Computed values

1. dissociation of InF₂Cl into InFCl and F in the gas phase: CCSD(T)//ωB97X-D3(BJ) (remark: not checked against measurements) bond strength (BDE, 0 K) 4.49 eV
2. Ni₂CaSi₂ (I4/mmm): r2SCAN + Boltzmann transport (remark: this method missed its lab check) electrical resistivity due to phonon scattering at 373 K, current along a 17.6 uOhm cm, ρ_ph along the c axis at 373 K 15.8 uOhm cm, orientationally averaged phonon-limited resistivity at 373 K 16.9 uOhm cm
3. wurtzite-structure GaN with 8.33% of its cation sites occupied by Lu, film orientation (0001), biaxial strain 0%, one Ga₄₄Lu₄N₄₈ SQS, switching path: uniform, via layered hexagonal: GGA-PBEsol (remark: not checked against measurements) polarisation switching barrier 489.3 meV per formula unit, energy difference between the reversed and initial states at fixed dopant positions 0.0 meV per formula unit, spontaneous polarization P_s (half the switched charge along c) 128.5 μC cm⁻²
4. N_O in amorphous In-Zn oxide (In:Zn = 2:1), in place of an O atom that had three In nearest neighbors at 2.09, 2.09 and 2.12 Å: r²SCAN (remark: a learned potential made the glass; not checked against measurements, and a related check on crystals missed; one site in one model; includes a lasting rearrangement of the glass) O vacancy filling energy relative to ½N₂ (q = 0 empty, q = -1 filled, E_F at the CBM, negative if exothermic) 1.79 eV, O vacancy filling energy relative to ½N₂ (q = +2 empty, q = -1 filled, E_F at the CBM, negative if exothermic) 3.16 eV
5. amorphous InGaZnO4 of low density (5.53 g/cm³), In atom (bonded to 5 O and 1 H; to 6 O without the defect; 1.99 Å from the defect) at an O vacancy holding one H (charge -1; as H on metal; the missing O was bonded to 3 In and 1 Ga; nearest metals Ga at 2.0 Å, In at 2.2 Å, In at 2.3 Å, In at 2.7 Å and In at 3.0 Å): HSE06 on r2SCAN geometries (remark: such values missed their lab check, which had only other elements; a learned potential made the glass; metals trap two of the electrons, and in HSE06 such forms are almost never as stable as charge +1) ¹¹⁵In quadrupolar coupling constant C_Q 110 MHz
6. Al(N(CH₃)₂)2I adsorbed on the Al-terminated Al₃Ta(110) surface: rev-vdW-DF2 shortest Al–Ta bond length between adsorbate and surface 2.80 Å, shortest Al-Al bond length at the adsorbate/surface interface 2.84 Å, shortest N–Al bond length between adsorbate and surface 2.03 Å, intra-adsorbate Al–N bond length 2.02 Å, intra-adsorbate C–N bond length 1.48 Å, intra-adsorbate Al–I bond length 2.65 Å
7. the coincidence interface of Cu(111) with Ta-terminated WC-type TaN(0001), matched at 4:3 surface cells, rotated by 30°, TaN strained by -0.6% and -0.6%: RPBE (remark: the same calculation in r2SCAN missed its lab check; an idealized interface) interfacial work of adhesion 3.15 J/m²
8. Au (Fm3̄m), tensile loading in the [100] direction, uniaxial stress state: RPBE (remark: past the first instability in r2SCAN) true axial stress σ_t under 25% tensile strain 9.83 GPa, true axial stress σ_t under 27.5% tensile strain 10.0 GPa, true axial stress σ_t under 30% tensile strain 10.1 GPa, true axial stress σ_t under 32.5% tensile strain 9.89 GPa, true axial stress σ_t under 35% tensile strain 9.54 GPa
9. gaseous IrCp2, name: bis(cyclopentadienyl)iridium: binary-encounter-Bethe (BEB) theory on Hartree-Fock orbitals with an ωB97M-V threshold (remark: not checked against measurements; Hartree-Fock's electronic state may differ from DFT's) electron collisional ionisation rate coefficient in a Maxwellian plasma with kT_e = 2 eV 3.2e-15 m³/s, electron collisional ionisation rate coefficient in a Maxwellian plasma with kT_e = 3 eV 1.3e-14 m³/s, electron collisional ionisation rate coefficient in a Maxwellian plasma with kT_e = 5 eV 5.5e-14 m³/s, electron collisional ionisation rate coefficient in a Maxwellian plasma with kT_e = 10 eV 2.3e-13 m³/s
10. α-quartz SiO₂, C-P pair (CSi–PSi), energetically preferred configuration in each charge state: DD-r2SCAN (remark: not checked against measurements) relaxation volume in charge state +1 with the Fermi level at the valence band maximum -27.1 Å3, ΔV_rel (q = +1, E_F = E_C) -6.5 Å3, gradient of formation energy against tensile biaxial strain, (001) plane, charge +1, p-type limit (E_F at VBM) 121 meV/%, strain sensitivity of the defect formation energy under [100] uniaxial tensile stress, signed minimum over orientations (q = +1, Fermi level at VBM) 35 meV/%, max. dE_f/dε over orientations (uniaxial stress ∥ [100], tensile ε > 0, q = +1, E_F = E_VBM) 80 meV/%
11. C2H6 adsorbed on Si(100)-(2×1), with one F on each dimer atom, coverage 0.85 per nm², intact: r2SCAN+rVV10 surface deformation energy 0.01 eV, adsorbate deformation energy 0.00 eV, interaction energy of the deformed adsorbate and surface -0.20 eV, change in nonlocal dispersion energy on adsorption -0.14 eV
12. F_O defect in a-In-Ga-Zn-O with a cation ratio of In:Ga:Zn = 1:3:6, parent site O, CN = 4: Ga (1.84 Å), Zn (1.99, 2.01, 2.07 Å): DD-PBE0 (remark: a learned potential made the glass; not checked against measurements; one site in one model) O vacancy filling energy relative to ½F₂ (q = 0 empty, q = +1 filled, E_F at the CBM, negative if exothermic) -4.14 eV, O vacancy filling energy relative to ½F₂ (q = +2 empty, q = +1 filled, E_F at the CBM, negative if exothermic) -5.17 eV
13. the gas-phase dissociative ionization e⁻ + CH2OH → HOCH + H⁺ + 2 e⁻, parent molecule: hydroxymethyl radical: ωB97M-V//ωB97X-D3(BJ) (remark: not checked against measurements) thermodynamic threshold energy at 0 K 16.89 eV
14. monoclinic HfO₂, Ta-on-Hf substitution (TaHf), charge 0, spin 1/2, about C1 symmetry, nucleus: O with 2 Hf at 2.04 to 2.14 Å and 1 Ta at 2.05 Å, 2.05 Å from the atom with the most spin: PBEsol on HSE06 geometries ¹⁷O hyperfine coupling (A_xx + A_yy + A_zz)/3 4.23 MHz, oxygen-17 anisotropic hyperfine constant b, defined by A∥ = a + 2b -2.65 MHz, spin-up minus spin-down electron count in the atom's Voronoi cell 0.034 electrons
15. gaseous bis(1-dimethylamino-2-methyl-2-propoxo)nickel (Ni(dmamp)2), C atom (bonded to 2 H, N and C; one of 2 alike), free gas-phase molecule: r2SCAN on r2SCAN+rVV10 geometries Bader atomic charge q(C) in the electronic ground state 0.34 e, QTAIM charge of C in the presence of the core hole, including the hole's charge -0.76 e
16. gaseous NbO(OMe), name: methoxooxoniobium: ωB97M-V//ωB97X-D3(BJ) cation relaxation energy (E_relaxed − E_neutral geometry) -0.24 eV
17. Se adsorbed on free-standing single-layer 2H-MoSe₂: HSE (remark: the defect holds the carrier little better than the perfect sheet does; such values missed their lab check) (0/-1) acceptor level above the valence band 2.24 eV, (0/-1) acceptor level below the conduction band -0.26 eV, charge-state transition energy E(0/-1) on the absolute vacuum scale -3.48 eV
18. 4H-SiC (P6₃mc), C-H pair (Cᵢ–Hᵢ), 4H polytype, charge -1, C1 symmetry, local vibrational mode: the 5th highest of 7 found about its light atoms, mainly a stretch of Si-C: r²SCAN (remark: further local modes may be missing) harmonic vibrational frequency shift on substituting ¹³C for the defect's ¹²C -8.2 cm^-1, harmonic isotope shift ν(¹³C) − ν(¹²C) for one C neighbor 1.46 Å from the defect's C -16.0 cm^-1
19. a free-standing (11-20) film of 6 cation layers cut from α (corundum, R-3c) Al2O3, indexed on a 4.8 × 4.8 × 13.0 Å cell, with 4 HF taken up on each face per 36 Å² cell: r2SCAN+rVV10 (remark: not checked against measurements) interlayer relaxation between cation layers 1 and 2 relative to the bulk (numbered from the surface, averaged over both faces) 0.4 %, interlayer relaxation between cation layers 2 and 3 relative to the bulk (numbered from the surface, averaged over both faces) -0.1 %, interlayer relaxation between cation layers 3 and 4 relative to the bulk (numbered from the surface, averaged over both faces) 0.0 %
20. gas-phase dissociation MoO2Cl(NEt2)⁻ → MoO2(NEt2)⁻ + Cl: ωB97M-V//ωB97X-D3(BJ) (remark: not checked against measurements; far from the other functionals) ΔE_diss(0 K) 4.43 eV
21. Ge vacancy near the interface of SiO2 on relaxed Si0.75Ge0.25(001), depth in Si₀.₇₅Ge₀.₂₅ = 7.9 Å relative to interface 1, first-shell neighbours 1×Ge, 3×Si: HSE (remark: one site in one model) net spin magnetic moment in charge state 0 0.00 Bohr magnetons, nearest Si–Si spacing across the vacancy for q = 0 3.00 Å
22. Cu₂O(100) with a bridging OH density of 5.6 nm⁻², as a model of the native oxide on Cu, reaction O-[C3H9Si]* + Ru(EtCp)2 → O-Ru(EtCp)* + [C3H9Si]EtCp (Ru(EtCp)2 = bis(ethylcyclopentadienyl)ruthenium) at a full inhibitor layer of (dimethylamino)trimethylsilane (bound by SiMe3(NMe2) + H* → SiC3H9* + C2H7N; 2.8 per nm²), 1.43 nm² supercell, gas pressure 10 Pa: transition-state theory on optB88-vdW//r2SCAN+rVV10 (remark: not checked against measurements; from a constrained structure, not a true saddle; the final products' energy is unknown; with estimated vibrations) log10 of the net rate per site in s⁻¹ at 150 °C, for this reaction in the absence of competing ones -58.5, log10 of the net rate per site in s⁻¹ at 250 °C, for this reaction in the absence of competing ones -47.4, log10 of the net rate per site in s⁻¹ at 350 °C, for this reaction in the absence of competing ones -39.8
23. Si(001)-2×1 surface with a single subsurface P atom beneath the reactive site, otherwise clean, reaction SiH2* → SiH* + H* (decomposition of an adsorbed fragment; the group's H moves to a surface Si atom that is bonded to its site) bridging neighbouring atoms of two dimers in one row (Si and Si), in-plane supercell area 2.36 nm²: r2SCAN+rVV10 d_H-Si (new bond, final state) 1.49 Å
24. cubic diamond (C), substitutional Ni impurity (NiC), defect charge +1, spin moment 1 μ_B, 1×10²⁰ defects per cm³, 300 K, BTE-RTA, phonon-electron scattering not included: r2SCAN + T-matrix and Boltzmann transport (remark: this method missed its lab check on dopants that give free carriers; leaves out scattering by the defect's spin or reorientation; rough, as its spin state depends on the k-points; rough, as a distortion around the defect is nearly unstable) upper cutoff frequency for 50% of the cumulative phonon thermal conductivity 17 THz, mean free path below which phonons carry 50% of the heat 69 nm